Calculated properties

GGA-PBEsol gives zinc-blende GaP a relative energy vs. the wurtzite polymorph of -8.52 meV per atom.
DFT-LDA predicts that GaN (P-6m2, #187) (remark: doubtful: it includes the strain energy of another functional's geometry) has a relative energy vs. the wurtzite polymorph of 949.3 meV per atom.
GFN1-xTB (tight binding) gives InN (F-43m, #216) a relative energy vs. the wurtzite polymorph of -9.73 meV per atom.
r²SCAN+D3(BJ) predicts that ZnO (P4<sub>2</sub>/mnm, #136) (remark: doubtful: it includes the strain energy of another functional's geometry) has a relative energy vs. the wurtzite polymorph of 37.81 meV per atom.
GGA-PBE gives AlN (P-6m2, #187) (remark: doubtful: it includes the strain energy of another functional's geometry) a relative energy vs. the wurtzite polymorph of 780.9 meV per atom.
rev-vdW-DF2 predicts that BN (F-43m) has a relative energy vs. the wurtzite polymorph of -19.01 meV per atom.
Stillinger-Weber (force field) gives hawleyite (CdS) (remark: doubtful: it includes the strain energy of another functional's geometry) a relative energy vs. the wurtzite polymorph of -0.26 meV per atom.